ytterbium silver selenide (YbAgSe₂) in #19 | r2SCAN+rVV10 | band centre from the Fermi level (filled shells, Se 4p) -2.39 eV
potassium copper palladium chloride (K₂Cu₂PdCl₆) in #12 | r2SCAN+rVV10 shifted to the HSE06 gap | theoretical onset above band gap 0.13 eV | onset of direct absorption at 10 per μm 2.14 eV | direct absorption at 589 nm 4.3 per μm | efficiency of an ideal solar cell 0.5 μm thick by direct absorption 21.9 %